Calculations on NaKAsH (space group #156) with HISS yield a bulk modulus B<sub>0</sub> of 17 GPa. Calculations on Zn<sub>6</sub>S<sub>3</sub>Se<sub>2</sub>Te (space group #156) with PBEsol yield a bulk modulus B<sub>0</sub> of 67 GPa. With PBEsol, we obtain for Ca2PBr (space group R-3m) a bulk modulus B<sub>0</sub> of 38 GPa. With Stillinger-Weber (force field), we obtain for Cd3Hg2Se2Te3 (space group R3m) a bulk modulus B<sub>0</sub> of 46 GPa. Calculations on BiSb3SSeTe4 (space group Cm) with SevenNet-0+D3(BJ) (machine-learned potential) yield a bulk modulus B<sub>0</sub> of 38 GPa. Calculations on ZrVBr6 (space group P-31m) with PET-OMat-S+D3(BJ) (machine-learned potential) yield a bulk modulus B<sub>0</sub> of 12 GPa. Calculations on Zn2HgPI3 (space group Pm) with PET-OMAD-S (machine-learned potential) yield a bulk modulus B<sub>0</sub> of 22 GPa. Calculations on Sr3Be3SbAs2H3 (space group R3) with HISS+SOC yield a bulk modulus B<sub>0</sub> of 60 GPa.